DFT results

LiMnVF6 [P4_2nm]
functional: r2SCAN+U
largest spin magnetic moment in an atom-centered sphere: 4.23 μB
average spin splitting in the highest 1 eV of occupied states: 0.028 eV
average spin splitting in the lowest 1 eV of unoccupied states: 0.010 eV
relative energy of the lowest-lying non-altermagnetic spin structure (lowest altermagnet taken as zero): 0.3 meV per magnetic atom

MgAl2 [P63/mmc]
functional: DFT-r2SCAN
bare Drude plasma energy: 6.88 eV
energy of the lowest plasmon mode: 14.19 eV
plasmonic figure of merit −ε′/ε″ at 633 nm: 1.5
solar absorptance of an opaque sample: 14 %
T_vis of a 10 nm film: 12 %
width of the hyperbolic frequency range: 0.00 eV

Ba5Bi2 [C2/c]
functional: r2SCAN+rVV10
effective mass of holes at an angle of 8° to [101]: 1.0 m0
effective hole mass parallel to b: 1.3 m0
hole effective mass at 28° from the c axis: 1.6 m0

Ba2Au6ZnSi [Fm-3m]
functional: DFT-r2SCAN
ratio of absorption cross-section to particle volume for a small sphere suspended in water at wavelengths of 400 to 700 nm: 21 μm²/μm³
ratio of absorption cross-section to particle volume for a small sphere suspended in water at wavelengths of 700 to 1350 nm: 8.2 μm²/μm³

Ru2ZrSi [Cmcm]
functional: DFT-r2SCAN
Ru-4d N(EF) per eV per Ru atom: 0.73
Zr-4d N(EF) per eV per Zr atom: 0.38
Si-3p N(EF) per eV per Si atom: 0.16

CaMg9Rh2 [I41/amd]
functional: DFT-r2SCAN
formation energy: -0.22 eV/atom

KFe(CO3)2 [R-3]
functional: r2SCAN+U
electron effective mass m*: 8.00 m0

CaCuAs [P6_3/mmc]
functional: DFT-r2SCAN
density-of-states mass of conduction electrons: 2.7 m0
conduction-band effective DOS at 300 K: 1.1e+20 cm^-3
splitting between the lowest and second-lowest conduction bands: 0.01 eV
mh: 0.19 m0
hole density-of-states effective mass: 0.37 m0
effective DOS Nv (T = 300 K): 5.6e+18 cm^-3

BaHgBr4 [I41/a]
functional: r2SCAN+rVV10
effective mass of holes in the a–b plane: 2.2 m0
hole mass parallel to the c-axis: 10 m0

CaY2Si3O10 [P-1]
functional: DFT-r2SCAN
formation energy: -3.43 eV/atom

MgPd3Au12 [P4/mmm]
functional: DFT-r2SCAN
L* value: 79
CIE a*: 4
yellowness (b*): 3
chroma C*: 5

Sc3CoAl3Si2 [P-62m]
functional: DFT-r2SCAN
modulus of rigidity (G): 92.0 GPa
Young's modulus of elasticity: 218 GPa
Poisson's ratio ν: 0.18
density ρ: 3.72 g/cm3
bulk modulus (K): 115 GPa
universal anisotropy index A^U: 0.17

Ti2IrGa [F-43m]
functional: DFT-r2SCAN
reflectivity at 450 nm: 54 %
reflectivity at 550 nm: 55 %
reflectivity at 633 nm: 56 %
reflectivity at 650 nm: 56 %

Ta2GaB [P6_3/mmc]
functional: DFT-r2SCAN
incompressibility: 187 GPa

Hf3ZrN [Immm]
functional: DFT-r2SCAN
average net Bader charge per Hf atom: 0.37 e
average net Bader charge per Zr atom: 0.94 e
average net Bader charge per N atom: -2.03 e

Zr2RuGa3 [P63/mmc]
functional: DFT-r2SCAN
interband ε2 at 0.5 eV: 43
interband ε2 at 0.75 eV: 40
interband ε2 at 1 eV: 37
interband ε2 at 1.25 eV: 27
interband ε2 at 1.5 eV: 25
interband ε2 at 2 eV: 21